Calculated properties

Q: What does HSE06 give for a N-on-B antisite in h-boron nitride (P63/mmc) (at the measured lattice, charge -1, spin 1/2, about Cs symmetry, nucleus: N with 2 B at 1.38 Å, 2.19 Å from the atom with the most spin) (remark: a lower, rearranged state exists; the sign means little, as η is near 1)?
A: The e²Qq/h (¹⁴N) is -2.09 MHz and the asymmetry of the EFG tensor is 0.96.

Task: estimate the r2SCAN on HSE06 geometries result for Ir on Al's site in wurtzite AlN (P63mc) (charge +1, spin 1/2, about C1 symmetry, nucleus: N with 3 Al at 1.89 to 1.92 Å and 1 Ir at 1.98 Å, 1.98 Å from the atom with the most spin).
Answer: e²Qq/h (¹⁴N) 3.56 MHz and spin-up minus spin-down electron count in the atom's Voronoi cell 0.085 electrons

Task: estimate the r2SCAN on HSE06 geometries result for the Ge–Hf complex (Ge_Si–Hf_Si) in beta-silicon nitride (charge -1, spin 1/2, about C1 symmetry, nucleus: N with 3 Si at 1.72 to 1.76 Å, 3.18 Å from the atom with the most spin) (remark: this charge is never the stable one).
Answer: e²Qq/h (¹⁴N) -2.01 MHz and spin-up minus spin-down electron count in the atom's Voronoi cell 0.066 electrons

Q: What does r2SCAN on HSE06 geometries give for the Be–Ca complex (Be_Ga–Ca_Ga) in wurtzite gallium nitride (P63mc) (charge -1, spin 1/2, about C1 symmetry, nucleus: N with 1 Be at 1.80 Å, 2 Ga at 1.96 to 1.98 Å and 1 Ca at 2.25 Å, with the most spin)?
A: The e²Qq/h (¹⁴N) is 3.73 MHz and the spin-up minus spin-down electron count in the atom's Voronoi cell is 0.736 electrons.